First-principles data

r2SCAN gives FeNb3 (P2_1/m) a worst-axis ρ_0λ of 27.0 ×10⁻¹⁶ Ω m² and a transport spin polarization P_t of -14 %. r2SCAN gives AgTiHf2N (P4/mmm) a worst-axis ρ_0λ of 25.8 ×10⁻¹⁶ Ω m². r2SCAN predicts that Al2ZnAu4Cu (R-3m) has a worst-axis ρ_0λ of 9.87 ×10⁻¹⁶ Ω m². r2SCAN gives NiW2P3 (C2/m) a worst-axis ρ_0λ of 30.4 ×10⁻¹⁶ Ω m².